DFT results

1. H_i in a supercell of m-HfO₂(001) between TiN(111) electrode slabs, d = 0.9 Å from the electrode's outermost plane, interface 1, 6.3×10¹³ cm^-2: r²SCAN (remark: one site in one model; not checked against measurements) formation energy with EF at the electrode Fermi level, relative to H₂ molecules -0.67 eV